First-principles data

When an In atom (neighbours O at 2.06, 2.07, 2.11 and 2.38 Å; H at 1.99 Å; nearest metal Zn at 3.21 Å; 1.99 Å from the defect) at interstitial H (charge -1; as H on metal; nearest metals In at 2.0 Å, In at 2.0 Å, Zn at 2.4 Å, Zn at 2.9 Å and In at 3.1 Å) in underdense amorphous InGaZnO₄ of density 5.53 g/cm³ is calculated with r2SCAN (remark: not checked against measurements; a learned potential made the glass; usually not the lowest form at this charge; without the cell's charged background, about 0.2 eV higher per unit of positive charge; with the core hole its sign may differ), the initial-state In 1s binding-energy shift (relative to its element's mean in the defect-free film) is 0.17 eV and the initial-state In 1s binding-energy shift (relative to the same atom without the defect) is -0.36 eV.